* tetragonal Ru2CeSi2 [I4/mmm]: r²SCAN wavelength at the reflectance minimum 650 nm, R_min at the reflectivity dip 48 %
* monoclinic CaC8O4F4·4H2O [P21/m]: r²SCAN+rVV10 dE_g/dP -64.1 meV/GPa, calculated ∂Eg/∂(ln V) 1.92 eV, calculated derivative of the smallest direct gap with respect to ln V -0.02 eV, bulk modulus under hydrostatic loading 29.9 GPa
* rhombohedral ZrU3Rb2O12 [R-3m]: r²SCAN shifted to the HSE06 gap no(589 nm) 2.01, c-axis refractive index at 589 nm 2.00
* Rb3BiPa2O9 [P-3m1]: r²SCAN shifted to the HSE06 gap direct absorption onset at α = 1 μm⁻¹ 3.34 eV, calculated blueshift of the absorption onset from the bandgap 0.22 eV, direct absorption onset at α = 10 μm⁻¹ 3.40 eV, direct contribution to the absorption coefficient at 589 nm 0.00 per μm, ideal solar cell efficiency for a 0.5 μm thick absorber with direct absorption only 1.9 %
* monoclinic CoNaKO3 [C2/c]: r²SCAN+U electric field gradient Vzz at K 2.04 ×10²¹ V/m², K-site field-gradient asymmetry parameter 0.64, K quadrupolar coupling constant CQ (absolute value) 2.98 MHz, maximum potassium nuclear quadrupole resonance (NQR) frequency 1.59 MHz, electric field gradient Vzz at Na 0.80 ×10²¹ V/m², Na-site field-gradient asymmetry parameter 0.95
* cubic Ag6MgCa12 [Im-3]: r²SCAN density of states at the Fermi energy 0.87 per eV per atom
* KGaHfCl6 [P-31c]: r²SCAN+rVV10 n-type DOS effective mass 2.9 m0, Nc at 300 K 1.3e+20 cm^-3, energy difference between the first and second conduction bands 0.21 eV, hole eff. mass 0.84 m0, valence-band density-of-states effective mass 0.82 m0, 300 K effective density of valence-band states NV 1.9e+19 cm^-3
* 6H-ZnSe [P63mc]: r²SCAN shifted to the HSE06 gap no(589 nm) 2.62, c-axis refractive index at 589 nm 2.63; vs experiment: ZnSe (F-43m): refractive index 2.4 (mean value); ZnSe (zincblende, F-43m): refractive index 2.66 (wavelength within 546-633 nm)